First-principles data

dissociation of [TaCl2(OH)4]⁻ into [TaOCl2(OH)3]²⁻ and H⁺ in water by DLPNO-CCSD(T)/CBS//B3LYP-D4 plus ωB97M-V/SMD solvation with no outer waters and a literature proton hydration energy (remark: the same calculation in ωB97M-V/SMD missed its lab check; the method's mean absolute error on like measurements is 4.4 log units) -> −log₁₀ K_a (T = 25 °C) 3.7
ionization equilibrium [Zr(OH)3(H2O)3]⁺ ⇌ H⁺ + [Zr(OH)4(H2O)2] in aqueous media by ωB97M-V/SMD//B3LYP-D4 with 12 explicit outer waters plus a DLPNO-CCSD(T) correction found without them (remark: the same calculation in ωB97M-V/SMD missed its lab check; the method's mean absolute error on like measurements is 1.9 log units) -> −log₁₀ K_a (T = 25 °C) 6.2